First-principles data

Formula	System	Functional	Remark	Result
interface of SrHfO₃ with La₀.₅Bi₀.₅Ga₀.₅In₀.₅O₃ grown on SrHfO₃(001)	-	a dielectric-dependent hybrid+SOC	this method failed a lab check: barrier for electrons	electron barrier from SrHfO₃ into La₀.₅Bi₀.₅Ga₀.₅In₀.₅O₃ -1.573 eV
cubic HfN(100)/hexagonal MoSe₂(0001) interface	-	r2SCAN+rVV10	-	minimum interfacial distance 2.88 Å; interfacial dipole shift -2.15 eV
Al₀.₆Zr₀.₄O₁.₇ deposited on 4H-SiC	-	dielectric-dependent PBE0	a learned potential made the glass	calculated insulator bandgap Eg 6.637 eV
(110)-oriented WSi₂ contact on (001)-oriented silicon, with bismuth substituted for silicon at the interface	1.12×10¹⁴ per cm²	DFT (r2SCAN)	an idealized interface; this method failed its lab check	ΦBn 0.47 eV; hole barrier height 0.31 eV
Al0.4375Ga0.5625As0.625P0.375/Al0.5Ga0.5As0.5P0.5 on GaAs(001)	-	HSE06+SOC	-	electron barrier from Al₀.₄₃₇₅Ga₀.₅₆₂₅As₀.₆₂₅P₀.₃₇₅ into Al₀.₅Ga₀.₅As₀.₅P₀.₅ -0.088 eV; hole barrier from Al₀.₄₃₇₅Ga₀.₅₆₂₅As₀.₆₂₅P₀.₃₇₅ into Al₀.₅Ga₀.₅As₀.₅P₀.₅ 0.089 eV; calculated band gap Eg of Al₀.₄₃₇₅Ga₀.₅₆₂₅As₀.₆₂₅P₀.₃₇₅ 1.873 eV; calculated band gap Eg of Al₀.₅Ga₀.₅As₀.₅P₀.₅ 1.873 eV
cubic HfW₂(110)/rhombohedral Ga₇Te₁₀(01-12) interface	-	r2SCAN+rVV10	this method failed a lab check: work of separation	work per unit area to separate the interface into two free surfaces 2.65 J m-2
bilayer with PtSeS on top of MoTeS	-	r2SCAN+rVV10 with HSE06 band edges	this method failed a lab check: barrier for holes	hole barrier from MoTeS into PtSeS 0.506 eV
rutile-structured TiO₂(101)/TiN(001) interface	-	r2SCAN+rVV10	this method failed a lab check: a work of adhesion's change between two substrates	reversible work per unit area to separate the interface into two free surfaces 1.14 J m-2; work of adhesion (capped at twice the metal surface energy) 1.14 J m-2; Young–Dupré contact angle 111 degrees
α2-Ti₃Al(0001)/tetragonal InGaP₂(100) [zincblende (110)] interface	-	r2SCAN+rVV10	-	minimum interfacial distance 2.32 Å; interfacial dipole shift -0.27 eV
CaSi/GaN(0001) Schottky junction	-	DFT (r2SCAN)	-	interfacial energy 0.41 J m-2
rhombohedral Sb(0001)/rhombohedral KHoS₂(10-11) interface	-	r2SCAN+rVV10	-	minimum interfacial distance 3.24 Å; interfacial dipole shift 1.09 eV
cubic ScAl₃(100) on a chalcopyrite CaGeN₂(100) substrate	-	r2SCAN+rVV10 with HSE06 band edges	this method failed a lab check: a barrier's change between two metals on one substrate	Schottky barrier to the conduction band 1.82 eV; Schottky barrier to the valence band 2.19 eV
film of tetragonal SnO₂(100) on cubic Ag₂O(110)	-	r2SCAN+rVV10 with HSE06 band edges	-	hole barrier from SnO₂ into Ag₂O -1.85 eV; electron barrier from Ag₂O into SnO₂ -0.03 eV
N in place of Si at the interface of CoSi2(111) on Si(111), type A	1.95×10¹⁴ per cm²	hybrid DFT (HSE06)	another sort of site lies lower; the contact is strongly strained; an idealized interface; the same calculation in r2SCAN failed its lab check	energy for Si-site substitution in the second atomic layer of Si with respect to the main interfacial site 0.00 eV; energy of an interstitial at the interface relative to the main interface site -1.10 eV; dopant energy on the Si sublattice deep inside CoSi₂, relative to the primary interface site 2.08 eV
film of triclinic In₄Sn₃O₁₂(001) on rhombohedral InSe(0001)	-	r2SCAN+rVV10 with HSE06 band edges	-	hole barrier from In₄Sn₃O₁₂ into InSe -2.11 eV; electron barrier from InSe into In₄Sn₃O₁₂ -0.45 eV
AlLu gate on SiO₂	-	r2SCAN with HSE06 band edges	a learned potential made the glass; doubtful	Schottky barrier to the valence band 5.802 eV